First-principles data

Task: estimate the ωB97M-V//ωB97X-D3(BJ) result for gaseous (CH3)2CHNHC(CH3)2 (remark: not checked against measurements).
Answer: adiabatic ionization energy (AIE) 4.79 eV

Q: What does GGA-PBEsol give for atomic site-swapping disorder in titanium disilicide [Cmcm, #63] (chemical long-range order 0.50 on a scale from 0 for random to 1 for ordered) (remark: the lattice partly rebuilt itself on relaxing; a cell changed shape, which a film might not allow)?
A: The shortest Ti–Ti distance is 2.58 Å, the minimum interatomic distance r_min for Ti-Si pairs is 2.40 Å and the shortest Si–Si distance is 2.33 Å.

Task: estimate the rev-vdW-DF2 result for the band of the antisymmetric deformation of CH3 bonded to C (mixed with the antisymmetric deformation of CH3 bonded to O; 4 modes per cell) at the reacting site after the step O-H* + Hf(MeCp)2Me(OMe) → O-Hf(MeCp)2(OMe)* + CH4 on hydroxyl-covered (0001) face of alpha-Al₂O₃ with 15.3 bridged OH groups/nm² (lateral cell size 1.4 nm²) (remark: such values missed their lab check in r2SCAN+rVV10; the product may have lower forms).
Answer: mean harmonic wavenumber weighted by IR intensity 1438 1/cm

Task: estimate the r²SCAN result for the V_Ni–P complex in nickel monosilicide [Pnma, #62] (P coordinated by 5 Ni and 3 Si, one Si displaced from its site onto the Ni sublattice, vacancy formation energy included, P from PH₃ with H₂ as by-product, removed Ni referenced to elemental Ni) (remark: not checked against measurements).
Answer: energy of solution ΔE_sol (ZPE not included) 2.91 eV and heat of solution with zero-point correction 2.73 eV

Q: What does r²SCAN give for interstitial O in amorphous InGaZnO4 of low density (5.53 g/cm³) (at a site where it rests at charge 0 as a peroxide ion, with O bonded to Zn at 2.06 Å, Ga at 2.23 Å, In at 2.43 Å, and O bonded to Zn at 2.03 Å, In at 2.19 Å) (remark: a learned potential made the glass; not checked against measurements, and a related check on crystals missed; a single hole may be bound too weakly; one site in one model)?
A: The effective Hubbard correlation energy U of the defect is 0.02 eV.

Q: What does r²SCAN+rVV10 + harmonic transition-state theory on rescaled r²SCAN geometries and vibrations give for P hopping between interstitial positions in nickel monoaluminide [Pm-3m, #221] (in 1 bar PH₃ + 1 bar H₂, dilute limit assumed, compound phases excluded) (remark: not checked against measurements)?
A: The log10 permeability in atoms/(m·s) at 100 °C is -34.5, the log10 permeability in atoms/(m·s) at 400 °C is -8.8 and the log10 permeability in atoms/(m·s) at 800 °C is 3.2.

Q: What does GGA-PBEsol give for the band of the rock of CH3 bonded to Si (mixed with the twist of SiH2 bonded to C and Ge; the higher in wavenumber of 2 such; one mode per cell) at the reacting site after the step SiH3CH3(g) → SiH2CH3* + H* (at neighbouring atoms of two dimers in one row (bare Si and bare Ge)) on clean, 2×1-reconstructed (001) face of silicon (lateral cell size 2.4 nm²) (remark: the product may have lower forms)?
A: The harmonic vibrational frequency is 849 1/cm.

Q: What does r²SCAN-D4//ωB97X-D3(BJ) give for the gas-phase dissociative electron attachment e⁻ + Al(O2CH) → Al + O2CH⁻ (remark: not checked against measurements)?
A: The thermodynamic threshold energy at 0 K is 1.83 eV.

Task: estimate the r²SCAN+rVV10 result for a Hf atom (in a molecule with no bond to the surface; bonded to 4 N) of intact adsorbed Hf(NEt2)4 on α-cristobalite SiO2(101) with 4.9 single silanols per nm² (coverage 0.61 per nm²) (remark: at best metastable, as a reacted form is lower).
Answer: shortest Hf–N bond length 2.05 Å, maximum bond distance r_max(Hf–N) 2.07 Å and perpendicular height above the outermost heavy atom of the adsorbate-free substrate 3.1 Å

Task: estimate the B3LYP-D4/C-PCM result for the aqueous cleavage of the Si-N bond of Si(SiH3)(NH2)2-NHSiH3 (a cluster model of silicon-rich nitride) by acid hydrolysis with H3O⁺ (with 3 extra explicit water molecules and 1 M etchant, via an associative route) (remark: this method missed its lab check; probably overstates the barrier, as another protonated group would leave first; ωB97M-V's Si-N barriers are far below those from measured etch rates).
Answer: rise in G at 25 °C evaluated between the same two points as the ωB97M-V barrier 58.4 kJ/mol

Q: What does r²SCAN give for an O atom (bonded to 3 In and 1 Ga; 3.94 Å from the defect) at interstitial H (charge +1; as a hydroxyl; nearest metals Zn at 2.2 Å, Zn at 2.5 Å, In at 2.6 Å, In at 2.7 Å and Ga at 2.9 Å) in amorphous multicomponent oxide with In, Ga and Zn cations in a mole ratio of 5:1:6 (remark: not checked against measurements; a learned potential made the glass; without the cell's charged background, about 0.2 eV higher per unit of positive charge; with the core hole its sign may differ)?
A: The O 1s BE shift (initial state only) vs. mean O BE of the defect-free film is 0.44 eV and the O 1s binding energy shift in the initial-state approximation, relative to the same atom without the defect is 0.14 eV.

Q: What does r²SCAN give for interstitial Be in wurtzite GaN [P63mc] (in the lowest form on its migration path) (remark: a rival form or path lies close; not checked against measurements)?
A: The V_rel (q = +2, E_F = VBM) is 7.6 Å3 and the relaxation volume at charge +2, Fermi level at the bottom of the conduction band is 19.0 Å3.